Simulation summary

Calculations on the AlCl2⁻ + H2O channel of dissociative attachment to AlCl2(OH2) in the gas phase with r2SCAN-D4//ωB97X-D3(BJ) (remark: not checked against measurements) yield a 0 K thermochemical threshold energy of -1.23 eV.

Calculations on electron attachment to an isolated Rh(CO)$_3$(NO) molecule with dissociation into neutral Rh(CO)$_3$ and the NO⁻ anion with ωB97M-V//ωB97X-D3(BJ) (remark: not checked against measurements; the double hybrid and the other functionals disagree) yield a 0 K thermochemical threshold energy of 1.02 eV.

Calculations on the gas-phase dissociative electron attachment e⁻ + ZnMe(hmds) → ZnMe + hmds⁻ (hmds: bis(trimethylsilyl)amido) with ωB97M-V//ωB97X-D3(BJ) (remark: not checked against measurements) yield a 0 K thermochemical threshold energy of 1.47 eV.

With PBE0-D3(BJ)//ωB97X-D3(BJ), we obtain for electron-impact ion-pair formation from gas-phase SiHFI giving SiHF⁺ and I⁻ (remark: not checked against measurements) a 0 K thermochemical threshold energy of 8.50 eV.

Calculations on the gas-phase dissociative ionization e⁻ + HfCpBr2 → HfCpBr + Br⁺ + 2 e⁻ with B2GP-PLYP-D3(BJ)//ωB97X-D3(BJ) (remark: not checked against measurements; a ground state's spin is unsure) yield a 0 K thermochemical threshold energy of 16.35 eV.

Calculations on the gas-phase ion-pair formation e⁻ + AlMe(nBu) → Al(nBu)⁺ + CH3⁻ + e⁻ with ωB97M-V//ωB97X-D3(BJ) (remark: not checked against measurements) yield a 0 K thermochemical threshold energy of 8.93 eV.

With r2SCAN-D4//ωB97X-D3(BJ), we obtain for the gas-phase dissociative ionization e⁻ + TiCl3(acac) → TiCl2(acac)⁺ + Cl + 2 e⁻ (acac: acetylacetonato) (remark: not checked against measurements) a 0 K thermochemical threshold energy of 9.95 eV.

Calculations on gas-phase negative ion formation via e⁻ + LaCl$_2$I → LaClI⁻ + Cl with B2GP-PLYP-D3(BJ)//ωB97X-D3(BJ) (remark: not checked against measurements) yield a 0 K thermochemical threshold energy of 3.82 eV.